DFT results

compound & symmetry & system & theory & result \\
\hline
Zr$_3$N$_4$ & R$\bar{3}$m & - & PBEsol & softest optical mode frequency at q = 0 (negative if unstable) 89.31 cm-1; lattice thermal conductivity at room temperature, averaged over x, y and z 8.574 W/mK; κ$_L$ perpendicular to c at room temperature 9.156 W/mK; Tr(κ$_L$)/3 at room temperature with zero isotopic mass variance 8.678 W/mK \\
Mg$_7$HgO$_8$ & Pmmm & - & r2SCAN & electron band mass 0.40 m₀ \\
Ta2W2Nb & I4mm & - & PBEsol+DMFT & long-time d-shell moment in the paramagnet (maximum over sites) 0.045 μB; largest instantaneous d-shell magnetic moment 1.718 μB; mass enhancement m*/m 1.020 \\
SrAlSi & I4$_1$md & lattice fixed to that of SrGaSi & r2SCAN & phonon-limited basal-plane resistivity at room temperature 66.69 μΩ cm; phonon resistivity ρ$_{ph}$ parallel to c at room temperature 78.12 μΩ cm; EPC constant λ 0.845; electron mean free path λ (300 K) 3.003 nm \\